Calculated properties

cubic Be4NiSi (beryllium nickel silicide) (#216) by WC (remark: doubtful) → density of states within about 0.4 eV of the Fermi level 0.254 states/eV per atom
MnP-type CrP (Pnma), (001) surface, 11.9 Å film by PBEsol (remark: doubtful: it includes the strain energy of another functional's geometry) → surface energy 2.63 J/m2
CdMg2ZnTe4 (Pm) by LDA → computed band gap 1.42 eV
ZnSnN2 (Pca21), (100) surface, 14.8 Å film by HSE06 → electron affinity 4.83 eV
InGaBi2 (P-4m2), (001) surface, 14.2 Å film by PBE+D4 (remark: doubtful: the k-mesh, or the interpolation on it, may be too coarse) → density of states within about 0.2 eV of the Fermi level 0.316 states/eV per atom
trigonal Pt2Ga3 intermetallic (#164) by optB88-vdW (remark: doubtful: it includes the strain energy of another functional's geometry) → energy of formation -0.54 eV/atom
Ni, film with its surfaces parallel to the (111) planes, about 14 Å thick, with Ru for the outermost Ni by PBEsol → density of states within about 0.2 eV of the Fermi level 1.522 states/eV per atom, spin polarisation near the Fermi level -36.35 %, largest spin moment on one atom 0.608 μB
H2NiO2 (P-3m1), sheet, 4 layers by r²SCAN+rVV10 → electron affinity 0.88 eV
orthorhombic TaNbP2 (tantalum niobium phosphide) (#25) by PW91 (remark: doubtful: the average over energy may be far from the value at the Fermi level itself, and can even change the other way) → density of states within about 0.4 eV of the Fermi level 0.256 states/eV per atom
hexagonal FeZr6TeS (#174) by PBEsol → energy of formation -0.72 eV/atom
orthorhombic GaAl intermetallic (#39), (100) surface, 18.3 Å film by PBE → surface energy 0.66 J/m2
cubic InN (indium nitride) (#216), (110) surface, 10.7 Å film by PBE → computed band gap 0.41 eV; vs measured: bulk InN (zincblende, F-43m): band gap 0.61 eV (direct)
hexagonal CaKCO3F(11-20) (#187), 12.9 Å film by vdW-DF2 → ionization energy 5.92 eV
rhombohedral AgNaClBr(11-20) (#160), 6.2 Å film by HSE06 → computed smallest direct gap 3.897 eV
CaMgSi (calcium magnesium silicide), film with its surfaces parallel to the (010) planes, about 9 Å thick by HSE06 → computed band gap 0.69 eV
trigonal SnSi2Ge3 (#156) by PET-MAD-S 1.6 (machine-learned potential) → elastic constant C44 32.62 GPa
RuB2-type OsB2(100), 7.2 Å film by PBEsol → mean distance to the nearest neighbour 1.896 Å, distance between the film's outermost nuclei 5.644 Å, shortest distance between two atoms 1.727 Å
rock-salt CsCl(110) (#225), 7.5 Å film by HSE06+D3(BJ) → computed band gap 5.00 eV; vs measured: bulk CsCl (CsCl type, Pm-3m): band gap 8.3 eV (mostly low-temperature values)
dolomite-type BaB2TiO6 (R-3), neutral O vacancy, 30-atom cell by r2SCAN → mean outward shift of the defect site's first shell of neighbours -0.302 Å, largest shift of a host atom 0.430 Å
TiTa2NbAl12 (Pmmm) by rSCAN → density of states within about 0.4 eV of the Fermi level 0.229 states/eV per atom
BiSbSe3, Mn substituting for Bi in a sheet, 25% Mn by PBE → net spin moment of the cell 4 μB, largest spin moment on one atom 3.686 μB
rhombohedral BiNaAsBr (#160) by LDA → hole mass (harmonic mean over directions) 0.410 m_e
CoFe (P-6m2), (11-20) surface, 5.0 Å film by PBE → surface energy 2.07 J/m2
tetragonal Co2ZnSn intermetallic (#123), (110) surface, 6.4 Å film by MACE-MPA-0 (machine-learned potential) → surface energy 1.04 J/m2
Zn2SSe (R3m), (11-20) surface, 7.8 Å film by PBE → computed smallest direct gap 2.244 eV
tetragonal Sc2CdS4 (scandium cadmium sulfide) (#141), Ca incorporated on the Cd sublattice, 1 in 4 by PBEsol → lattice constant a 7.583 Å, lattice constant c 10.75 Å, mean distance from the doped site to its 4 nearest neighbours 2.612 Å, change in volume per atom 1.694 %
Bi2Sb2SeTe4S, ultrathin sheet by PET-OMAD-S (machine-learned potential) → highest zone-centre vibration of the computed cell 231.9 cm⁻¹, energy of mixing from Bi2Sb2SeTe5 and Bi2Sb2SeS5 as such sheets 13.01 meV/atom
AlB2-type LuB2(11-20), 8.0 Å film by r2SCAN → mean distance to the nearest neighbour 2.025 Å, distance between the film's outermost nuclei 6.758 Å, shortest distance between two atoms 1.641 Å
Co3Cu3Cd2N2 (P-4m2), Mn substituting for Cu (site 2 of 2), 16.7% Mn by PBE → density of states within about 0.4 eV of the Fermi level 0.629 states/eV per atom, spin polarisation near the Fermi level -18.21 %, net spin moment of the cell 5.048 μB
rhombohedral CsCrS2 (cesium chromium sulfide) (#166), (11-20) surface, 7.3 Å film by PBEsol → ionization energy 2.70 eV
LaYO3 (P21/m), (010) surface, 7.5 Å film by r2SCAN → electron affinity 1.00 eV
monoclinic BiSbSeTe2 (#10), ultrathin sheet, 3 layers by r2SCAN → hole mass (harmonic mean over directions) 1.249 m_e